Computed values

At the N12 level, Hf₂RuAl₃ (R-3m) shows a formation energy of -0.6 eV/atom.
At the SevenNet-0 (machine-learned potential) level, SrCaS₂O₈ (R-3) shows a formation energy of -2.2 eV/atom.
At the DFT-LDA level, AuNiSn (P4/nmm) (remark: doubtful: it includes the strain energy of another functional's geometry) shows a formation energy of -0.1 eV/atom.
According to GGA-PBEsol, TaMoZnPt (Pmmm) has a formation energy of -0.3 eV/atom.
At the DFT-LDA level, Sc3ZnN (Pm-3m) shows a formation energy of -1.1 eV/atom.
At the mBEEF level, Mg2Ni3Si (R-3m) shows a formation energy of -0.5 eV/atom.
At the GGA-PBEsol level, KPbSb (P4/nmm) shows a formation energy of -0.2 eV/atom.
At the GGA-PBEsol level, YLi₅F₈ (I-4m2) shows a formation energy of -3.2 eV/atom.